[transition-state theory on HSE06-D3(BJ)//r2SCAN+rVV10] amorphous HfO2 with 6.7 OH per nm², dimethylbis(methylcyclopentadienyl)hafnium adsorbed on a full inhibitor layer of acetylacetone (enol) (bound by Hacac + OH* → C5H7O2* + H2O; 3.3 per nm²), less one molecule per cell,, 1.19 nm² cell (remark: not checked against measurements; one patch of a glass that a learned potential made; with estimated vibrations): Arrhenius activation energy of molecular desorption (250 °C) = 0.68 eV, log10 of the rate constant of molecular desorption in s⁻¹ (150 °C) = 10.2, log10 of the rate constant of molecular desorption in s⁻¹ (250 °C) = 11.8, log10 of the rate constant of molecular desorption in s⁻¹ (350 °C) = 12.8
[transition-state theory on r2SCAN+rVV10] pristine W(110), isopropoxodimethylaluminium adsorbed on a full inhibitor layer of butanethiol (bound by BuSH → C4H9S* + ½ H2; 6.1 per nm²), less one molecule per cell,, lateral cell area 1.48 nm², under 10 Pa of gas (remark: not checked against measurements; the reference layer relaxed to a lower form; with estimated vibrations): log10 of the equilibrium fractional coverage by the intact molecule, ignoring reactions (250 °C) = -8.8
[optB88-vdW//r2SCAN+rVV10] pristine Ru(0001), tricarbonyl(trimethylenemethane)ruthenium adsorbed on a full inhibitor layer of octylphosphonic acid (bound by OctPO3H2 → PC8H18O3* + ½ H2; 5.7 per nm²), less one molecule per cell,, simulation cell cross-section 1.57 nm² (remark: not checked against measurements; the reference layer relaxed to a lower form): molecular adsorption energy (negative if bound) = -0.84 eV
[transition-state theory on optB88-vdW//r2SCAN+rVV10] amorphous SiO2 with 4.1 OH per nm², reaction [C4H12NSi]* + Mo(MeCp)(CO)2(NO) → [C4H12NSi]Mo(MeCp)(CO)(NO)* + CO (Mo(MeCp)(CO)2(NO) = dicarbonyl(methylcyclopentadienyl)(nitrosyl)molybdenum) at a full inhibitor layer of bis(dimethylamino)dimethylsilane (bound by SiMe2(NMe2)2 + H* → SiC4H12N* + C2H7N; 2.1 per nm²), 1.45 nm² cell, gas at 10 Pa (remark: not checked against measurements; an unconfirmed saddle; one patch of a glass that a learned potential made; the slab has a lower form; with estimated vibrations): log10 of the rate constant of the reaction from the adsorbed state in s⁻¹ (250 °C) = -5.7
[transition-state theory on optB88-vdW//r2SCAN+rVV10] clean TiN (100) facet, reaction C12H28NSi* → CH3* + C11H25NSi* at a full inhibitor layer of (dimethylamino)dimethyl(octyl)silane (bound by SiMe2(nOct)(NMe2) → SiC12H28N* + ½ H2; 1.1 per nm²), simulation cell cross-section 1.78 nm² (remark: r2SCAN+rVV10 missed its lab check on layers' densities and losses; a higher saddle may lie on the way; faster ways of decomposing weren't searched; the product can fall back, so it assumes a further step that takes 1 s; the products may lie far above their lowest places; the saddle may be that of another motion; with estimated vibrations): log10 of the net rate per site in s⁻¹, ignoring competing reactions (150 °C) = -21.7, log10 of the net rate per site in s⁻¹, ignoring competing reactions (250 °C) = -17.7, log10 of the net rate per site in s⁻¹, ignoring competing reactions (350 °C) = -14.9, log10 of the net rate per site in s⁻¹, ignoring competing reactions (450 °C) = -12.9
[transition-state theory on rev-vdW-DF2//r2SCAN+rVV10] bare Cu(100), reaction HfCp(NMe2)3 → Hf(C5H5)(NMe2)2* + NMe2* (HfCp(NMe2)3 = (cyclopentadienyl)tris(dimethylamido)hafnium), 1.01 nm² cell, gas at 10 Pa (remark: this method missed its lab check on sticking probabilities; crowded by its periodic images; the adsorbed molecule has a nearly broken bond; the product can fall back, so it assumes a further step that takes 1 s): log10 of the net rate per site in s⁻¹, ignoring competing reactions (150 °C) = -1.3, log10 of the net rate per site in s⁻¹, ignoring competing reactions (250 °C) = -4.3, log10 of the net rate per site in s⁻¹, ignoring competing reactions (350 °C) = -6.3, log10 of the net rate per site in s⁻¹, ignoring competing reactions (450 °C) = -7.8